formula, case, method, remark, result
an O vacancy near the interface of amorphous Al2O3 on SnO(001), "2.7 Å into the amorphous Al2O3 from interface 1, total charge 0, reaction: the O vacancy + H2 → 2 H on its cations", HSE06+D3(BJ), one path at one site in one model; not checked against measurements, energy barrier from the initial state to the transition state 0.48 eV
"near-interface Ga dangling bond backed by three N, SiO2 on the polar faces of Al0.25Ga0.75N", "0.6 Å into the Al0.25Ga0.75N from interface 1, the metal face, (0001), of Al0.25Ga0.75N against SiO2, total charge 0, reaction: among the atoms of Ga• + NH3, a step that breaks N-H and forms Ga-H", r²SCAN, one path at one site in one model; a more direct path may be much lower; not checked against measurements, energy barrier from the initial state to the transition state 1.33 eV; reverse activation energy 0.05 eV
silicon dangling bond back-bonded to one oxygen and two germanium atoms near the interface of HfO2/SiO2 on Si0.75Ge0.25(001) biaxially strained to match silicon, "0.4 Å into the Si0.75Ge0.25 from interface 4, the lower (001) face of Si0.75Ge0.25 against SiO2, total charge 0, reaction: Si• + HF → Si-F + H", LC-ωPBE, "one path at one site in one model; the molecule starts bonded to another atom; the released atom ends up bonded, not free; an end point may not be fully relaxed; more than one step, with one saddle converged; the path dips below its start; not checked against measurements", energy barrier from the initial state to the transition state 1.51 eV
silicon dangling bond back-bonded to three silicon atoms near the interface of HfSiO4 with Si(001), "0.6 Å into the Si from interface 1, the upper (001) face of Si against HfSiO4, total charge 0, reaction: Si• + H2S → Si-SH + H", LC-ωPBE, "one path at one site in one model; a route with other bond changes is lower; the released atom ends up bonded, not free; an end point may not be fully relaxed; more than one step, with one saddle converged; the path dips below its start; not checked against measurements", energy barrier from the initial state to the transition state 0.84 eV
Si dangling bond bonded to three C atoms near the interface between nitrided SiO2 and the polar faces of 4H-SiC, "0.7 Å into the 4H-SiC from interface 1, the Si face, (0001), of 4H-SiC against nitrided SiO2, total charge 0, reaction: Si-H + NH3 → Si-NH2 + H2", HSE06, one path at one site in one model; an end point may not be fully relaxed; the path dips below its start; not checked against measurements, energy barrier from the initial state to the transition state 0.55 eV; reaction energy 0.34 eV
a Si dangling bond (backed by three O) near the interface of nitrided SiO2 on Si0.75Ge0.25(110) strained to Si, "6.1 Å into the amorphous SiO2 from interface 1, total charge 0, reaction: Si• + HF → Si-F + H", r2SCAN+rVV10, "one path at one site in one model; the released atom ends up bonded, not free; the reactants have a lower arrangement; not checked against measurements", energy barrier from the initial state to the transition state 0.84 eV; reaction energy -1.75 eV
O monovacancy near the interface of ZnO(11-20) capped with amorphous Al2O3, "5.5 Å into the ZnO from interface 1, total charge +2, reaction: H in the O vacancy + H on a nearby anion → the vacancy + H2", HISS, one path at one site in one model; the reactants have a lower arrangement; not checked against measurements, energy barrier from the initial state to the transition state 1.32 eV; reaction energy 0.85 eV
near-interface Ga dangling bond with three As back-bonds at HfO2/GaAs(110), "1.0 Å into the GaAs from interface 2, the lower (110) face of GaAs against HfO2, total charge 0, reaction: Ga• + HCl → Ga-Cl + H", r²SCAN, "one path at one site in one model; the released atom ends up bonded, not free; not checked against measurements", energy barrier from the initial state to the transition state 0.18 eV; reverse activation energy 1.26 eV; reaction energy -1.08 eV
regular Hf-O bond in the interfacial region of orthorhombic Hf0.5Zr0.5O2(100) on amorphous Al2O3, "0.0 Å into the amorphous Al2O3 from interface 1, total charge 0, reaction: among the atoms of Hf-O + H2O, a step that breaks Al-O, Al-O, Al-O and O-H and forms Zr-O, Hf-O, Al-O, Al-O, Al-O and O-H", r²SCAN, one path at one site in one model; a more direct path may be much lower; not checked against measurements, energy barrier from the initial state to the transition state 1.14 eV; reverse activation energy 1.06 eV
Si0.5Ge0.5(001)/SiO2 interface with Si0.5Ge0.5 pseudomorphically strained to Si, "Si dangling bond (backed by two Si and one Ge, a centre of the Pb family) near the interface, 0.9 Å into the Si0.5Ge0.5 from interface 1, total charge 0, reaction: Si-H → bare Si + H on a nearby anion", HISS, one path at one site in one model; the same calculation in HSE06 missed its lab check, energy barrier from the initial state to the transition state 2.33 eV; reverse activation energy 0.15 eV; reaction energy 2.18 eV
Si dangling bond with two Si and one O back bonds near the Si(001)/Al2O3 interface, "0.6 Å into the Si from interface 2, the lower (001) face of Si against Al2O3, total charge 0, reaction: Si• + HF → Si-F + H", LC-ωPBE, "one path at one site in one model; the released atom ends up bonded, not free; an end point may not be fully relaxed; more than one step, with one saddle converged; the path dips below its start; not checked against measurements", energy barrier from the initial state to the transition state 1.36 eV
"Si dangling bond with mixed back-bonding (two O, one Si) near SiO2-covered Si(001), model 2", "0.9 Å into the amorphous SiO2 from interface 1, total charge 0, reaction: Si-Cl + H2O → Si-OH + HCl", r²SCAN, one path at one site in one model; not checked against measurements, energy barrier from the initial state to the transition state 1.43 eV; reverse activation energy 1.65 eV; reaction energy -0.22 eV